Compound	Space group	System	Method	Remark	Result	measured
RbAuCl$_4$ (rubidium tetrachloroaurate)	I4/mcm	-	r²SCAN+rVV10	-	magnetic moment per atom 0.00 μB per atom	-
Al$_2$SiO$_5$	P2$_1$/m	-	r2SCAN meta-GGA	-	modulus of elasticity in shear 72.4 GPa; elastic modulus 184 GPa	Al2SiO5 (sillimanite, Pnma): shear modulus = 92.86 GPa (single crystal, 298 K, Hill average from single-crystal elastic constants, Brillouin scattering), Young's modulus = 236 GPa (single crystal, isotropic average)
Gd3Ru2Ge3	Cmcm	-	r2SCAN meta-GGA	the magnetic order is undecided	largest atomic magnetic moment 7.11 Bohr magnetons; spontaneous magnetization 1.52 T; abs((N_↑ − N_↓)/(N_↑ + N_↓)) at E$_F$ 6 %; energy of the lowest non-ferromagnetic order relative to the ferromagnetic state -4 meV per magnetic atom	-
LiGeSbO4	P1	-	r²SCAN+U	-	magnetic moment per atom 0.00 μB per atom	-
RbNbO2	P63/mmc	-	HSE06 hybrid DFT	-	calculated band gap 1.50 eV	-
Mn$_4$Ca$_5$O$_{10}$	C2	gap: HSE06, wavelength: 589, thickness: 500	r²SCAN+U with independent particles and HSE06's gap	-	IPA optical dielectric constant 3.87	-
Zn$_2$RhNaP	P4/nmm	-	r²SCAN+rVV10	-	mass per unit volume 5.88 g cm⁻³; energy relative to competing phases 147 meV atom⁻¹; cohesive energy 3.15 eV atom⁻¹; D(E$_F$) 0.26 per eV per atom	-
cubic calcium metasilicate perovskite	-	-	DFT (PBE)	-	magnetic moment per atom 0.00 μB per atom	-
Li$_2$Co$_2$P$_3$O$_{11}$	P1	-	r²SCAN+U	-	magnetic moment per atom 0.00 μB per atom	-
PtRhLuLi	F$\bar{4}$3m	-	r2SCAN meta-GGA	-	atomic volume 16.2 Å3/atom	-
ThCa$_2$Na$_2$O$_5$	C2/m	-	r2SCAN meta-GGA	-	atomic volume 14.4 Å3/atom	-
AcTe2S	Cmcm	-	r²SCAN+rVV10	-	magnetic moment per atom 0.00 μB per atom	-
MnRb$_2$Se$_2$	Ibam	-	r2SCAN meta-GGA	-	magnetic moment per atom 0.00 μB per atom	-
SnTiCa$_2$O$_6$	P2$_1$/c	-	r²SCANh	-	calculated band gap 4.66 eV	-
Sr(ClO$_4$)$_2$ (strontium perchlorate)	C2/m	-	PBEsol, harmonic	-	lowest zone-centre optic phonon wavenumber calculated with PBEsol (negative when imaginary) 33 cm-1; PBEsol maximum zone-center phonon frequency without the nonanalytic term 1141 cm-1; PBEsol-calculated frequency of the lowest-lying cell-doubling phonon (negative for an unstable mode) -12 cm-1; PBEsol minimum phonon frequency ω$_{min}$ (negative if imaginary, otherwise set to 0) -12 cm-1; maximum phonon frequency (PBEsol) 1235 cm-1	-
CdNaOF	P4/mmm	-	HSE06 hybrid DFT	-	calculated band gap 1.28 eV	-
CaCr$_2$O$_4$ (calcium chromite)	P2/c	-	r²SCAN+U	-	magnetic moment per atom 0.00 μB per atom	-
Pd$_3$NaSiP	Imm2	-	r2SCAN meta-GGA	-	magnetic moment per atom 0.00 μB per atom	-
CdRbAs	P4/nmm	-	r2SCAN meta-GGA	-	magnetic moment per atom 0.00 μB per atom	-
KIr4Ge2	Cmmm	no spin	r2SCAN meta-GGA	-	formation enthalpy -0.11 eV atom⁻¹	-
Fe$_2$Mn$_2$Se$_5$	P1	-	r2SCAN meta-GGA	-	atomic volume 25.6 Å3/atom	-
Fe$_2$BiCsO$_5$	P4/mmm	-	r²SCAN+rVV10	-	formation enthalpy -1.57 eV atom⁻¹	-
AlYF$_6$	P4$_1$22	-	PBE0	-	magnetic moment per atom 0.00 μB per atom	-
Co$_2$TlTe$_2$	I4/mmm	-	DFT (PBEsol)	-	mass per unit volume 8.84 g cm⁻³; D(E$_F$) 0.87 per eV per atom	-
OsYSi	P4/nmm	-	DFT (PBE)	-	formation enthalpy -0.67 eV atom⁻¹	-
Co$_2$Ni$_4$K$_3$Te$_6$	Immm	double counting: fixed, kelvin: 600	PBEsol+DMFT at 600 K with a fixed double counting, paramagnetic	-	band gap of the paramagnetic state from DMFT 0.0 eV; DMFT mass enhancement 2.4; DMFT-calculated electronic heat capacity coefficient per f.u. 98.6 mJ/(mol K²); largest long-time local moment (z component, paramagnetic DMFT) 1.3 Bohr magnetons; largest equal-time local moment ⟨m_z²⟩^(1/2) from dynamical mean-field theory (DMFT) 1.77 Bohr magnetons	-
Co$_4$V$_5$Ge$_4$	P$\bar{4}$3m	-	r2SCAN meta-GGA	-	mass per unit volume 7.45 g cm⁻³; energy relative to competing phases 74 meV atom⁻¹; cohesive energy 4.72 eV atom⁻¹; D(E$_F$) 0.41 per eV per atom	-
ScNiPr$_2$O$_6$	P2$_1$/c	-	r2SCAN meta-GGA	-	formation enthalpy -3.08 eV atom⁻¹	-
Cs$_3$Bi$_2$Br$_9$ (cesium bismuth bromide)	P$\bar{3}$m1	-	DFT (PBE)	-	formation enthalpy -1.27 eV atom⁻¹	-
As5N2S8Br5	P1	-	PET-MAD, harmonic (on a structure that the potential relaxed and DFT didn't)	-	lowest Γ-point optical phonon frequency from a machine-learned potential (negative if imaginary) 15 cm-1; highest Γ-point phonon frequency without LO-TO splitting (machine-learning potential) 1001 cm-1; lowest cell-doubling zone-boundary phonon frequency (MLIP, imaginary modes shown as negative) 7 cm-1; highest phonon wavenumber calculated with a machine-learning force field 1001 cm-1	-
MoVNbTiC$_4$	P3m1	-	r2SCAN meta-GGA	-	modulus of elasticity in shear 194 GPa; elastic modulus 481 GPa	-
CdPb$_2$F$_6$	P2$_1$/c	-	DFT (PBE)	-	formation enthalpy -2.29 eV atom⁻¹	-